Computed values

Task: estimate the r2SCAN-D4/SMD//B3LYP-D4 result for the conversion of HCl + Mo(O)$_2$(OH)(NHMo(O)$_2$(OH)) to Mo(O)$_2$(OH)(NH$_2$) + Mo(O)$_2$Cl(OH) in water (1 mol dm⁻³ in pure water, undissociated forms, no explicit solvent) (remark: checked against only a few measurements).
Answer: Gibbs free energy of reaction at 25 °C -83.1 kJ/mol

Task: estimate the PBE0-D3(BJ)/SMD//B3LYP-D4 result for H$_2$O$_2$ + Si(OH)$_3$(OSiH$_3$) → H$_2$O + Si(OH)$_2$(OOH)(OSiH$_3$) (in water) (1 mol dm⁻³ in pure water, undissociated forms, no explicit solvent) (remark: checked against only a few measurements).
Answer: Gibbs free energy of reaction at 25 °C 26.4 kJ/mol

Task: estimate the ωB97M-V/SMD//B3LYP-D4 result for H$_2$O + Cd(OH)(TeH)(H$_2$O)$_2$ → Cd(OH)$_2$(H$_2$O)$_2$ + TeH$_2$ (in water) (1 mol dm⁻³ in pure water, undissociated forms, no explicit solvent) (remark: checked against only a few measurements).
Answer: Gibbs free energy of reaction at 25 °C 99.8 kJ/mol and electronic reaction energy 127.2 kJ/mol

Q: What does LC-ωPBE-D3(BJ)/SMD//B3LYP-D4 give for H$_2$O$_2$ + Si(OH)$_3$(SiH$_2$PH$_2$) → H$_2$O + Si(OH)$_3$(OSiH$_2$PH$_2$) (in water) (1 mol dm⁻³ in pure water, undissociated forms, no explicit solvent) (remark: checked against only a few measurements)?
A: The Gibbs free energy of reaction at 25 °C is -539.2 kJ/mol.

Q: What does PBE0-D3(BJ)/SMD//B3LYP-D4 give for the aqueous reaction S(O)2(OH)(OOH) + Si(GeH3)4 → H2SO4 + Si(GeH3)3(OGeH3) (undissociated molecules at 1 mol/L in pure water, no explicit solvent) (remark: checked against only a few measurements)?
A: The Gibbs free energy of reaction at 25 °C is -399.6 kJ/mol.

Task: estimate the ωB97M-V/C-PCM//B3LYP-D4 result for HF + Si(OH)$_3$(PH$_2$) → SiF(OH)$_3$ + PH$_3$ (in water) (1 mol dm⁻³ in pure water, undissociated forms, no explicit solvent) (remark: checked against only a few measurements).
Answer: Gibbs free energy of reaction at 25 °C -135.2 kJ/mol

Q: What does PBE0-D3(BJ)/SMD//B3LYP-D4 give for the aqueous reaction HOCl + H16OSi10 (SMILES O[Si]12[SiH2][SiH]3[SiH2][SiH]([SiH2][SiH]([SiH2]3)[SiH2]1)[SiH2]2) → HCl + H16O2Si10 (SMILES O[Si]12O[SiH2][SiH]3[SiH2][SiH]([SiH2][SiH]([SiH2]3)[SiH2]1)[SiH2]2) (1 mol dm⁻³ in pure water, undissociated forms, no explicit solvent) (remark: checked against only a few measurements)?
A: The Gibbs free energy of reaction at 25 °C is -389.1 kJ/mol.

Q: What does ωB97M-V/SMD//B3LYP-D4 give for the aqueous reaction H3PO4 + Cd(OH)(TeH)(H2O)2 → P(O)(OH)2(OCd(OH)(H2O)2) + TeH2 (undissociated molecules at 1 mol/L in pure water, no explicit solvent) (remark: checked against only a few measurements)?
A: The Gibbs free energy of reaction at 25 °C is 21.4 kJ/mol and the electronic reaction energy is 3.7 kJ/mol.

Q: What does PBE0-D3(BJ)/SMD//B3LYP-D4 give for the conversion of H$_2$O + Sn(OH)(CH$_3$)$_2$(OSn(OH)$_2$(CH$_3$)) to Sn(OH)$_2$(CH$_3$)$_2$ + Sn(OH)$_3$(CH$_3$) in water (1 mol dm⁻³ in pure water, undissociated forms, no explicit solvent) (remark: checked against only a few measurements)?
A: The Gibbs free energy of reaction at 25 °C is -5.0 kJ/mol.

Task: estimate the DLPNO-CCSD(T)/CBS//B3LYP-D4 plus ωB97M-V/SMD solvation result for the aqueous reaction SiF3(PH2) + H2O → SiF3(OH) + PH3 (undissociated molecules at 1 mol/L in pure water, no explicit solvent) (remark: checked against only a few measurements).
Answer: Gibbs free energy of reaction at 25 °C -92.6 kJ/mol

Q: What does ωB97M-V/SMD//B3LYP-D4 give for the transformation of H$_3$PO$_4$ plus Ge(OH)(SiH$_3$)$_3$ into H$_2$O plus P(O)(OH)$_2$(OGe(SiH$_3$)$_3$) under aqueous conditions (1 mol dm⁻³ in pure water, undissociated forms, no explicit solvent) (remark: checked against only a few measurements)?
A: The Gibbs free energy of reaction at 25 °C is -17.6 kJ/mol and the electronic reaction energy is -37.9 kJ/mol.

Task: estimate the LC-ωPBE-D3(BJ)/SMD//B3LYP-D4 result for the aqueous reaction SiF3(CH2SiH3) + H3PO4 → SiH3(CH3) + SiF3(OP(O)(OH)2) (undissociated molecules at 1 mol/L in pure water, no explicit solvent) (remark: checked against only a few measurements).
Answer: Gibbs free energy of reaction at 25 °C -52.1 kJ/mol

Task: estimate the ωB97M-V/SMD//B3LYP-D4 result for the aqueous reaction CH3C(O)OOH + SiF(OH)(GeH3)2 → CH3COOH + SiF(OH)(GeH3)(OGeH3) (undissociated molecules at 1 mol/L in pure water, no explicit solvent) (remark: checked against only a few measurements).
Answer: Gibbs free energy of reaction at 25 °C -478.2 kJ/mol and electronic reaction energy -483.0 kJ/mol

Q: What does PBE0-D3(BJ)/SMD//B3LYP-D4 give for Br$_2$ + Cd(OH)(SeH)(H$_2$O)$_2$ → CdBr(OH)(H$_2$O)$_2$ + SeHBr (in water) (1 mol dm⁻³ in pure water, undissociated forms, no explicit solvent) (remark: checked against only a few measurements)?
A: The Gibbs free energy of reaction at 25 °C is -109.7 kJ/mol.

Task: estimate the LC-ωPBE-D3(BJ)/SMD//B3LYP-D4 result for the Si(OH)$_3$(N(SiH$_3$)$_2$) → Si(OH)$_3$(OC(O)(CH$_3$)) step in water (CH$_3$COOH consumed, SiH$_3$(NHSiH$_3$) produced) (1 mol dm⁻³ in pure water, undissociated forms, no explicit solvent) (remark: checked against only a few measurements).
Answer: Gibbs free energy of reaction at 25 °C -10.2 kJ/mol

Task: estimate the LC-ωPBE-D3(BJ)/SMD//B3LYP-D4 result for the reaction SiF$_3$(Si(GeH$_3$)(SiH$_3$)$_2$) + H$_2$O$_2$ ⟶ SiF$_3$(OSi(GeH$_3$)(SiH$_3$)$_2$) + H$_2$O (aqueous) (1 mol dm⁻³ in pure water, undissociated forms, no explicit solvent) (remark: checked against only a few measurements).
Answer: Gibbs free energy of reaction at 25 °C -488.2 kJ/mol